{"compound": "Si-N cleavage reaction in the SiN_x wet etch by aqueous HF (model cluster Si(NH2)2F-NHSiH3)", "system": "no further explicit waters, etchant at 1 mol/L, associative path", "method": "LC-ωPBE-D3(BJ)/SMD//B3LYP-D4", "remark": "this method missed its lab check; the change with temperature is unreliable; probably overstates the barrier, as another protonated group would leave first; ωB97M-V's Si-N barriers are far below those from measured etch rates", "log10 k (Eyring, per bond, k in s⁻¹, 80 °C, 1 M etchant)": -5.2}